Simulation summary

* substitutional Sb on the Ta site 0.9 Å below the N-terminated ε-TaN(101̄1) surface, Sb relaxes off the site: rev-vdW-DF2 (remark: metastable, as a structure with a displaced host atom lies lower) height of Sb above the clean surface's top atoms 0.70 Å, displacement of Sb from the lattice site 1.85 Å, distance from Sb to the nearest N 2.13 Å, distance from Sb to the nearest Ta 2.94 Å, Bader charge of Sb 0.59 e, largest displacement of a host atom 0.27 Å
* Sb substituting for one Si atom at a depth of 0.5 Å in Si/Ti-terminated C54-TiSi₂(131), axes a < b < c: rev-vdW-DF2 height of Sb above the clean surface's top atoms 0.05 Å, displacement of Sb from the lattice site 0.60 Å, distance from Sb to the nearest Si 2.66 Å, distance from Sb to the nearest Ti 2.71 Å, Bader charge of Sb -0.40 e, largest displacement of a host atom 0.36 Å
* Sb_Si in TiSi(210) (Si/Ti-terminated, site depth 5.0 Å), axes b < c < a: rev-vdW-DF2 height of Sb above the clean surface's top atoms -4.95 Å, displacement of Sb from the lattice site 0.13 Å, distance from Sb to the nearest Si 2.60 Å, distance from Sb to the nearest Ti 2.61 Å, Bader charge of Sb -0.99 e, largest displacement of a host atom 0.19 Å